DFT results

## α-alumina, Ga_Al–Ca_Al center
DFT-HSE06 results
remark: some electrons of Ca_Al–Ga_Al(-3) may be the host's own
metastable transition level above valence band (-2/-3): 7.43 eV
metastable transition level below conduction band (-2/-3): 0.67 eV

## ordered Hf0.5Zr0.5O2 (space group No. 7), H_i–Mg_Hf center, an ordered alloy
DFT-HSE06 results
remark: the host may rearrange around Mg_Hf–H_i(+1)
metastable transition level above valence band (+1/0): 1.26 eV
metastable transition level below conduction band (+1/0): 4.32 eV

## HfO2 (space group Pca21), F on O's site next to Y on Hf's site
DFT-HSE06 results
metastable transition level above valence band (0/-1): 5.77 eV
metastable transition level below conduction band (0/-1): 0.32 eV
metastable transition level above valence band (-1/-2): 5.50 eV
metastable transition level below conduction band (-1/-2): 0.59 eV

## baddeleyite (zirconia), Sr_Zr center
DFT-HSE06 results
metastable transition level above valence band (-1/-2): 1.05 eV
metastable transition level below conduction band (-1/-2): 4.16 eV